Calculated properties

mullite-type Bi2Al4O9 (100)/tetragonal CuInS2 (110) heterojunction, fit 2
functional: r2SCAN+rVV10 with HSE06 band edges
valence band offset E_v(film) − E_v(substrate): -1.54 eV
conduction band offset E_c(film) − E_c(substrate): 1.13 eV

1L-Ca(OH)2/1L-WSe2
functional: r2SCAN+rVV10 with HSE06 band edges
conduction band offset E_c(top layer) − E_c(bottom layer): 2.51 eV

bcc Li (110)/rock-salt MgO (100) interface
functional: r2SCAN+rVV10
minimum atom–atom distance between film and substrate: 1.98 Å
interface dipole Δ: 1.91 eV

1L-HfSeS/1L-HfSe2
functional: r2SCAN+rVV10
interlayer binding energy per unit area: 13.6 meV/Å²
interfacial distance: 3.39 Å
interface dipole Δ: -0.00537 eV

rhombohedral Bi2SeS2 [R-3m]
functional: r2SCAN+D4
heat of formation: -0.41 eV per atom

wolframite-type indium tantalate
functional: r2SCAN
r2SCAN work of adhesion to Ag(111): 0.61 J/m^2
interfacial energy with Ag(111) (r2SCAN): 1.26 J/m^2
r2SCAN wetting ratio with Ag(111): 0.34

monoclinic ScAl3N4 (010) [wurtzite (11-20)]/tetragonal CuGaS2 (101) interface
functional: r2SCAN+rVV10
interface separation energy: 1.08 J/m^2
minimum atom–atom distance between film and substrate: 1.90 Å
interface dipole Δ: -1.43 eV

fcc Al (111)/hexagonal Mg (0001) interface
functional: r2SCAN+rVV10
interface separation energy: 1.44 J/m^2
minimum atom–atom distance between film and substrate: 2.76 Å
Φ(film) − Φ(substrate): 0.294 eV

PbZrO3/BaxPb1−xZrO3 (x = 0.5) interface on a (001) Ba0.5Pb0.5ZrO3 substrate
functional: a dielectric-dependent hybrid+SOC
valence band offset E_v(first layer) − E_v(second layer): 0.468 eV
computed band gap of the first layer: 3.23 eV
computed band gap of the second layer: 4.50 eV

Ti(0001) on BaO-ended BaZrO3(001) (cubic perovskite structure)
functional: r2SCAN+rVV10
remark: this method failed a lab check: a work of adhesion's change between two substrates
work of interfacial separation per unit area: 1.44 J/m^2
W_adh (upper limit 2 × metal surface energy): 1.44 J/m^2
contact angle θ: 114 deg

Cu (001) coating on ζ-Fe2N-structured W2C (111)
functional: r2SCAN+rVV10
work of interfacial separation per unit area: 3.35 J/m^2
W_adh (upper limit 2 × metal surface energy): 3.35 J/m^2
contact angle θ: 49.0 deg
film–substrate separation: 1.56 Å

CdTe/Cd0.1875Mg0.8125Se0.125Te0.875 interface on a (110) Hg0.5Mg0.5Te substrate
functional: HSE06+SOC
conduction band offset E_c(second layer) − E_c(first layer): 0.561 eV
valence band offset E_v(first layer) − E_v(second layer): 0.574 eV
computed band gap of the first layer: 1.27 eV
computed band gap of the second layer: 2.40 eV

Zr3La on amorphous Al2O3
functional: r2SCAN with HSE06 band edges
remark: a learned potential made the glass; doubtful
Schottky barrier height for holes: 4.97 eV

hexagonal NiAs (10-10) contact on orthorhombic BiVO4 (010)
functional: r2SCAN+rVV10 with HSE06 band edges
remark: this method failed a lab check: a barrier's change between two metals on one substrate
Schottky barrier height for electrons: 0.853 eV
Schottky barrier height for holes: 2.70 eV

orthorhombic V3B4 (112)/hexagonal CaAgAs (0001) interface, fit 2
functional: r2SCAN+rVV10
minimum atom–atom distance between film and substrate: 2.09 Å
interface dipole Δ: 2.11 eV

tetragonal BaMoO4 (001)/hexagonal WSe2 (0001) interface
functional: r2SCAN+rVV10
interface separation energy: 0.300 J/m^2
minimum atom–atom distance between film and substrate: 3.11 Å
interface dipole Δ: -0.0121 eV

YSb on GaSb(001)
functional: r2SCAN
interface energy per unit area: 0.522 J/m^2

Pnnm RuSb2(110) on Pbca ZnAs(010)
functional: r2SCAN+rVV10
interface separation energy: 0.866 J/m^2
minimum atom–atom distance between film and substrate: 2.61 Å
interface dipole Δ: -0.264 eV

hexagonal MgTe (10-10)/rhombohedral Al2O3 (01-12) heterojunction
functional: r2SCAN+rVV10 with HSE06 band edges
valence band offset E_v(film) − E_v(substrate): 3.23 eV
conduction band offset E_c(film) − E_c(substrate): -1.85 eV

tetragonal Bi2OS2 (001)/tetragonal LaCuOSe (102) interface
functional: r2SCAN+rVV10
interface separation energy: 0.752 J/m^2
minimum atom–atom distance between film and substrate: 2.65 Å
interface dipole Δ: 0.357 eV

hexagonal MgB2 (0001)/orthorhombic V2MoO8 (010) interface
functional: r2SCAN+rVV10
remark: this method failed a lab check: work of separation
interface separation energy: 3.61 J/m^2

hexagonal TaSi2 (10-10)/hexagonal Ru (10-11) interface, fit 3
functional: r2SCAN+rVV10
interface separation energy: 5.05 J/m^2
minimum atom–atom distance between film and substrate: 2.29 Å
Φ(film) − Φ(substrate): -0.622 eV

cubic MnS (100)/cubic SrCl2 (110) heterojunction
functional: r2SCAN+rVV10 with HSE06 band edges
valence band offset E_v(film) − E_v(substrate): 2.65 eV
conduction band offset E_c(film) − E_c(substrate): -1.17 eV

zinc-blende AlSb (100)/tetragonal SrS2 (112) heterojunction, fit 2
functional: r2SCAN+rVV10 with HSE06 band edges
valence band offset E_v(film) − E_v(substrate): 1.00 eV
conduction band offset E_c(film) − E_c(substrate): 0.183 eV

monoclinic La2Si2O7 (001)/hexagonal BeO (10-10) heterojunction
functional: r2SCAN+rVV10 with HSE06 band edges
valence band offset E_v(film) − E_v(substrate): -0.0681 eV
conduction band offset E_c(film) − E_c(substrate): -2.71 eV

Im-3m Na(110) on Fm-3m SrF2(110), fit 2
functional: r2SCAN+rVV10 with HSE06 band edges
remark: this method failed a lab check: a barrier's change between two metals on one substrate
Schottky barrier height for electrons: 1.69 eV
Schottky barrier height for holes: 7.38 eV

monoclinic ZnWO4 (010)/orthorhombic Si2CN4 (100) interface
functional: r2SCAN+rVV10
interface separation energy: 1.31 J/m^2
minimum atom–atom distance between film and substrate: 1.69 Å
interface dipole Δ: -1.08 eV

hexagonal BN (0001)/proustite Ag3AsS3 (11-20) interface
functional: r2SCAN+rVV10
interface separation energy: 0.304 J/m^2
minimum atom–atom distance between film and substrate: 3.09 Å
interface dipole Δ: -0.441 eV

hexagonal MoS2 (0001)/TiO2 (101) (P42/mnm) heterojunction
functional: r2SCAN+rVV10 with HSE06 band edges
valence band offset E_v(film) − E_v(substrate): 1.75 eV
conduction band offset E_c(film) − E_c(substrate): -0.183 eV

orthorhombic YCuS2 (100)/SnSe (111) (Cmcm) heterojunction, fit 2
functional: r2SCAN+rVV10 with HSE06 band edges
valence band offset E_v(film) − E_v(substrate): -1.16 eV
conduction band offset E_c(film) − E_c(substrate): 1.01 eV

orthorhombic Co2Si (100)/tetragonal YSi2 (001) interface
functional: r2SCAN+rVV10
interface separation energy: 4.40 J/m^2
minimum atom–atom distance between film and substrate: 2.21 Å
Φ(film) − Φ(substrate): -0.461 eV

P21 Te2O5(10-1) on P63/mmc BaAgSb(0001), fit 2
functional: r2SCAN+rVV10
interface separation energy: 1.68 J/m^2
minimum atom–atom distance between film and substrate: 2.52 Å
interface dipole Δ: 4.00 eV